r²SCAN+U shifted to the HSE06 gap run on Fe4O3F5 (#7) finished: refractive index at long wavelengths = 2.01, electronic permittivity = 4.03, refractive index at 589 nm = 2.28, birefringence at long wavelengths = 0.121, birefringence at 589 nm = 0.511, onset of direct absorption at 1 per μm = 1.62 eV
r²SCAN+rVV10 shifted to the HSE06 gap run on Tl2SmErS4 (#10) finished: refractive index at long wavelengths = 2.59, electronic permittivity = 6.69, refractive index at 589 nm = 2.77, birefringence at long wavelengths = 0.070, birefringence at 589 nm = 0.088, onset of direct absorption at 1 per μm = 3.15 eV
r²SCAN shifted to the HSE06 gap run on Mg2TcN3 (#2) finished: refractive index at long wavelengths = 2.82, electronic permittivity = 7.95, refractive index at 589 nm = 3.50, birefringence at long wavelengths = 0.521, birefringence at 589 nm = 1.046, onset of direct absorption at 1 per μm = 1.99 eV
r²SCAN+U shifted to the HSE06 gap run on LiCoGaF6 (#102) finished: refractive index at long wavelengths = 1.48, electronic permittivity = 2.19, refractive index at 589 nm = 1.49, birefringence at long wavelengths = 0.023, birefringence at 589 nm = 0.023, Abbe number = 87
r²SCAN shifted to the HSE06 gap + spin-orbit coupling run on Li2SrPbSb2 (#164) finished: refractive index at long wavelengths = 4.88, electronic permittivity = 23.8, refractive index at 589 nm = 4.48, birefringence at long wavelengths = 0.605, birefringence at 589 nm = 0.190, onset of direct absorption at 1 per μm = 0.53 eV
r²SCAN+rVV10 shifted to the HSE06 gap run on CsAuPuS3 (#63) finished: refractive index at long wavelengths = 2.72, electronic permittivity = 7.40, refractive index at 589 nm = 2.40, birefringence at long wavelengths = 0.722, birefringence at 589 nm = 0.166, onset of direct absorption at 1 per μm = 1.42 eV
r²SCAN+rVV10 shifted to the HSE06 gap run on Rb2MnS3 (Cmce) finished: refractive index at long wavelengths = 2.77, electronic permittivity = 7.67, refractive index at 589 nm = 2.25, birefringence at long wavelengths = 0.717, birefringence at 589 nm = 0.620, onset of direct absorption at 1 per μm = 0.92 eV
r²SCAN shifted to the HSE06 gap run on RbPu(CO3)2 (#15) finished: refractive index at long wavelengths = 1.65, electronic permittivity = 2.71, refractive index at 589 nm = 1.66, birefringence at long wavelengths = 0.101, birefringence at 589 nm = 0.107, Abbe number = 50
r²SCAN+rVV10 shifted to the HSE06 gap run on C10H10Br4 (#14) finished: refractive index at long wavelengths = 1.89, electronic permittivity = 3.56, refractive index at 589 nm = 1.95, birefringence at long wavelengths = 0.262, birefringence at 589 nm = 0.312, Abbe number = 18
r²SCAN+rVV10 shifted to the HSE06 gap run on FrIn3Br8 (#164) finished: refractive index at long wavelengths = 1.78, electronic permittivity = 3.16, refractive index at 589 nm = 1.86, birefringence at long wavelengths = 0.073, birefringence at 589 nm = 0.107, Abbe number = 10
r²SCAN shifted to the HSE06 gap run on CuHgPtO4 (#74) finished: refractive index at long wavelengths = 2.61, electronic permittivity = 6.79, refractive index at 589 nm = 2.93, birefringence at long wavelengths = 0.161, birefringence at 589 nm = 0.189, onset of direct absorption at 1 per μm = 2.40 eV
r²SCAN+rVV10 shifted to the HSE06 gap run on CeSeBr (#14) finished: refractive index at long wavelengths = 2.11, electronic permittivity = 4.46, refractive index at 589 nm = 2.18, birefringence at long wavelengths = 0.096, birefringence at 589 nm = 0.115, Abbe number = 21
r²SCAN+rVV10 shifted to the HSE06 gap run on C11H18Cl2N4OPdS (#2) finished: refractive index at long wavelengths = 1.71, electronic permittivity = 2.94, refractive index at 589 nm = 1.74, birefringence at long wavelengths = 0.145, birefringence at 589 nm = 0.158, Abbe number = 34
r²SCAN shifted to the HSE06 gap run on NaBi2IrO6 (#14) finished: refractive index at long wavelengths = 2.89, electronic permittivity = 8.38, refractive index at 589 nm = 2.16, birefringence at long wavelengths = 0.572, birefringence at 589 nm = 0.409, onset of direct absorption at 1 per μm = 1.54 eV
r²SCAN shifted to the HSE06 gap run on KEuPO4 (#62) finished: refractive index at long wavelengths = 1.69, electronic permittivity = 2.85, refractive index at 589 nm = 1.71, birefringence at long wavelengths = 0.015, birefringence at 589 nm = 0.016, Abbe number = 42
r²SCAN shifted to the HSE06 gap run on Hf2Pd2InSb (#122) finished: refractive index at long wavelengths = 4.29, electronic permittivity = 18.4, refractive index at 589 nm = 4.74, birefringence at long wavelengths = 0.015, birefringence at 589 nm = 0.443, onset of direct absorption at 1 per μm = 0.94 eV
r²SCAN shifted to the HSE06 gap run on Ge5F12 (#14) finished: refractive index at long wavelengths = 1.63, electronic permittivity = 2.66, refractive index at 589 nm = 1.66, birefringence at long wavelengths = 0.009, birefringence at 589 nm = 0.010, Abbe number = 35
r²SCAN+rVV10 shifted to the HSE06 gap run on K2Sc2PaS6 (#12) finished: refractive index at long wavelengths = 2.25, electronic permittivity = 5.04, refractive index at 589 nm = 2.09, birefringence at long wavelengths = 0.273, birefringence at 589 nm = 0.016, onset of direct absorption at 1 per μm = 1.65 eV
r²SCAN shifted to the HSE06 gap run on InNb2F11 (#72) finished: refractive index at long wavelengths = 1.64, electronic permittivity = 2.68, refractive index at 589 nm = 1.68, birefringence at long wavelengths = 0.068, birefringence at 589 nm = 0.089, Abbe number = 16
r²SCAN+rVV10 shifted to the HSE06 gap run on CsGdMnS3 (#63) finished: refractive index at long wavelengths = 2.16, electronic permittivity = 4.68, refractive index at 589 nm = 2.27, birefringence at long wavelengths = 0.167, birefringence at 589 nm = 0.221, Abbe number = 14
r²SCAN shifted to the HSE06 gap run on BaTiO3 (#11) finished: refractive index at long wavelengths = 1.80, electronic permittivity = 3.25, refractive index at 589 nm = 1.84, birefringence at long wavelengths = 0.085, birefringence at 589 nm = 0.091, Abbe number = 36; vs expt.: BaTiO3 (P4mm): refractive index 2.49 (at 514 nm), electronic permittivity 5.8 (square of refractive index), size of the birefringence 0.064 (single crystal, at 600 nm)
r²SCAN+rVV10 shifted to the HSE06 gap run on MgRhF6 (#12) finished: refractive index at long wavelengths = 1.76, electronic permittivity = 3.08, refractive index at 589 nm = 2.20, birefringence at long wavelengths = 0.213, birefringence at 589 nm = 0.909, onset of direct absorption at 1 per μm = 2.19 eV
r²SCAN shifted to the HSE06 gap run on Hf3GeO8 (#215) finished: refractive index at long wavelengths = 2.06, electronic permittivity = 4.24, refractive index at 589 nm = 2.09, Abbe number = 52, onset of direct absorption at 1 per μm = 6.16 eV, calculated onset above band gap = 0.06 eV
r²SCAN+rVV10 shifted to the HSE06 gap run on C24H40N2O4 (#2) finished: refractive index at long wavelengths = 1.64, electronic permittivity = 2.69, refractive index at 589 nm = 1.66, birefringence at long wavelengths = 0.147, birefringence at 589 nm = 0.167, Abbe number = 40